First-principles data

zinc-blende AlN co-doped with 4.17% Ti on the cation sublattice and 4.17% C on the anion sublattice (stress-free, one quasi-random Al46Ti2C2N46 cell) was studied in DFT (PBEsol) (remark: not checked against measurements), where its lattice constant a equals 4.393 Å.
A native Ga interstitial in wurtzite GaN [P6<sub>3</sub>mc] (charge +2, spin 1/2, about C3v symmetry) was studied in DD-PBE0 on HSE06 geometries, where its net spin on all the Ga atoms equals 0.46 electrons and its net spin on all the N atoms equals 0.54 electrons.
MoO2Cl2 adsorbed on a full inhibitor layer of (dimethylamino)trimethylsilane (bound by SiMe3(NMe2) + H* → SiC3H9* + C2H7N; 2.5 per nm²) on amorphous HfO<sub>2</sub> film surface with an areal OH density of 6.7/nm² (1.19 nm² cell) was studied in HSE06-D3(BJ)//r²SCAN+rVV10 (remark: not checked against measurements; one patch of a glass that a learned potential made), where its molecular adsorption energy (negative if bound) equals -1.43 eV.
Within PBEsol ΔSCF on r²SCAN geometries, a defect pair of an Al vacancy and a Ga substitutional on Al in corundum (Al<sub>2</sub>O<sub>3</sub>) (charge -3, atom: O with 2 Al at 1.76 to 1.83 Å and 1 Ga at 1.80 Å, 1.8 Å from the defect) (remark: such values missed their lab check) is found to have a core-level O 1s binding-energy shift (relative to the perfect crystal) of -1.88 eV.
water-induced Si-C bond scission in the SiF<sub>3</sub>-CH<sub>2</sub>SiH<sub>3</sub> cluster model of SiC or SiCO in aqueous solution (3 further explicit waters, in pure water, associative path) was studied in ωB97M-V/SMD//B3LYP-D4 (remark: this method missed its lab check), where its electronic energy of the product complex relative to the separated reactants equals -104.1 kJ/mol.
Within DFT (r2SCAN), an O atom (bonded to 2 In and 2 Zn; 3.12 Å from the defect) at interstitial H (charge -1; as H on metal; nearest metals In at 1.8 Å, Zn at 2.0 Å, Ga at 2.9 Å, Ga at 3.0 Å and Ga at 3.2 Å) in non-crystalline InGaZnO<sub>4</sub> (remark: such values missed their lab check; a learned potential made the glass; usually not the lowest form at this charge; includes a lasting rearrangement of the glass) is found to have a quadrupole coupling C_Q of ¹⁷O of 1.30 MHz and a field-gradient asymmetry η of 0.38.
gaseous In(SiMe3)Cl2 (name: dichloro(trimethylsilyl)indium) was studied in ωB97M-V without VV10//ωB97X-D3(BJ) (remark: not checked against measurements), where its mean static electronic polarizability equals 19.9 Å³.
Within hybrid DFT (HSE06), fluorine incorporated in place of oxygen in an amorphous oxide of In, Ga and Zn in the atomic ratio 4:2:3 (mean over sites, Fermi level at the conduction band minimum, against ½F2 and ½O2) (remark: a learned potential made the glass; not checked against measurements) is found to have a formation energy (charge +1) of -1.02 eV.